Calculated properties

Compound & Symmetry & Case & Functional & Calculated band gap [eV] \\
\hline
Al$_5$N$_2$AsSb$_2$ & Imm2, orthorhombic & - & optB88-vdW & 0.00 \\
Ca$_3$Sn (10-11) surface & P6$_3$/mmc, hexagonal & 8.2 Å thick film & SOGGA & 0.00 \\
Ba$_2$Y$_2$O$_5$ (010) surface & C2/m, monoclinic & 8.5 Å thick film & hybrid DFT (HSE06) & 3.48 \\
Ta2Mo3S10 & Cm & - & HISS & 0.00 \\
MgSbSe$_2$Br & - & (110) thin film, thickness t ≈ 11 Å (ordered-cell indices), I substitution at the outermost Br sites & WC & 1.56 \\
RbTlS & P3m1 & (11-20) surface, 8.6 Å film & HISS & 2.49 \\
BiSO3F & P21/m & - & DFT-PBEsol & 3.04 \\
AlInS$_2$ & Pmn2$_1$, orthorhombic & - & AM05 & 1.70 \\
Ni$_3$Cu$_2$Al (0001) surface & P-3m1, trigonal & 18.5 Å thick film & BEEF-vdW & 0.00 \\
BaSrY$_2$F$_{10}$ & C2/m, monoclinic & - & hybrid DFT (HSE06) & 8.42 \\
Ru$_4$Pd$_2$Ni$_2$Si$_5$Ge$_3$ & Cm, monoclinic & - & hybrid DFT (HSE06) & 0.00 \\
Hf$_4$ZrC$_2$N$_3$ (110) surface & I4mm, tetragonal & 9.1 Å thick film & HISS & 0.00 \\
ZnMoN$_2$ (11-20) surface & P6$_3$/mmc, hexagonal & 7.2 Å thick film & hybrid DFT (HSE06) & 0.73 \\
Cd$_2$Zn$_3$Se$_2$Te$_3$ (010) surface & Cm, monoclinic & 4.3 Å thick film & DFT (r2SCAN) & 2.57 \\
Sr$_2$SnPbH$_{12}$ & R-3, rhombohedral & - & DFT (r2SCAN) & 0.52 \\
Ir$_4$Ni (10-11) surface & R-3m, rhombohedral & 4.6 Å thick film & hybrid DFT (HSE06) & 0.00 \\